Computed values

Formula  System  Method  Remark  Lower bound on log10 of the ratio of the uptake rate on H-terminated Si to that on SiO2 at 150 °C  Upper bound on log10 of the ratio of the uptake rate on H-terminated Si to that on SiO2 at 150 °C
Si(100)-(2×1):H with one H per dimer atom versus amorphous SiO2 with 4.1 OH nm⁻²  initial uptake of HfCl4 after the inhibitor acetic acid (100 Pa; a layer with a one-molecule gap in each cell wherever it stays), partial pressure of the precursor: 10 Pa  transition-state theory on rev-vdW-DF2//r²SCAN+rVV10 (no better than guessing on published processes)  this method missed its lab check on sticking probabilities; first steps on ideal surfaces, not a film's selectivity; one patch of a glass that a learned potential made; the limits are for a further step that takes 1 s or no time; the slab has a lower form; this approach missed its lab check on selectivity; uptake on SiO2 may be too low  -18.4  -12.1